Simulation summary

HSE06 predicts that V_N near the interface of coherently strained Al0.5Ga0.5N on GaN(0001) (4.1 Å inside the Al0.5Ga0.5N layer from interface 2, the (000-1) N-polar face of GaN meeting Al0.5Ga0.5N, Al_2Ga_2 site) (remark: one site in one model; shallow levels aren't counted) has a thermodynamically stable charge state for EF at the GaN valence band maximum of 3 e and a stable defect charge state at EF = EC of GaN of 0.00 e.

TASK predicts that an O vacancy near the interface of HfO2 on GaN(0001) (0.8 Å into the amorphous HfO2 from interface 1, the Ga face, (0001), of GaN against HfO2, at a site bonded to 1 Ga + 2 Hf) (remark: one site in one model; shallow levels aren't counted; includes a wider rearrangement of the stack; a lower structure may be missing) has a thermodynamically stable charge state for EF at the GaN valence band maximum of 2 e and a stable defect charge state at EF = EC of GaN of 0.00 e.

TASK predicts that a Ga vacancy near the interface between Al2SiO5 and GaN(0001) (in GaN, 4.1 Å from interface 2 (GaN (000-1), N face, against Al2SiO5), 4 N neighbours) (remark: one site in one model; shallow levels aren't counted; a nearby site is lower; a lower state of another sort isn't counted; the defect moves or rebonds away from this site; includes a wider rearrangement of the stack) has a thermodynamically stable charge state for EF at the GaN valence band maximum of 4 e and a stable defect charge state at EF = EC of GaN of -3 e.

r2SCAN predicts that F on N's site with added H near the interface of Si3N4 on the polar faces of GaN (3.2 Å inside GaN from interface 1, Si3N4/GaN on the (0001) Ga face) (remark: one site in one model; shallow levels aren't counted; its depth differs with its charge) has a thermodynamically stable charge state for EF at the GaN valence band maximum of 3 e and a stable defect charge state at EF = EC of GaN of 1 e.